Computed values

Crystal  Space group  Method  Result
orthorhombic Ba3Pd3Al  Cmcm, No. 63  r2SCAN  interband ε2 (3 eV) 7.8; interband ε2 (5 eV) 3.9
tetragonal Mg5PdAl  P4/mmm, No. 123  r2SCAN  volume 20.4 Å³ per atom
monoclinic ordered BCl2I  Pm, No. 6  r²SCAN+rVV10  mean electron effective mass 2.80 electron masses
monoclinic Sb3Se4  C2/m, No. 12  r²SCAN+rVV10  elastic constant (C44) 24.3 GPa; elastic constant (C55) 14.3 GPa; elastic constant (C66) 14.3 GPa; elastic constant (C15) -2.2 GPa; elastic constant (C25) 9.2 GPa; elastic constant (C35) 4.5 GPa
monoclinic BiCrO4  P21/c, No. 14  r²SCAN+U+rVV10  formation energy -1.63 eV per atom
tetragonal CaPdAuGe2  I-4m2, No. 119  r2SCAN  interband ε2 (0.5 eV) 46; interband ε2 (0.75 eV) 27; interband ε2 (1 eV) 13; interband ε2 (1.25 eV) 12; interband ε2 (1.5 eV) 11; interband ε2 (2 eV) 9.5
hexagonal CaRh6Si4  P-6m2, No. 187  r2SCAN  interband ε2 (3 eV) 13; interband ε2 (5 eV) 7.4
MgPdSn4  I4/mcm  r2SCAN  shear modulus 12.8 GPa; Young's modulus 35.6 GPa; Poisson ratio 0.39; density 7.13 g/cm³; hydrostatic bulk modulus 55.1 GPa; universal anisotropy index 6.1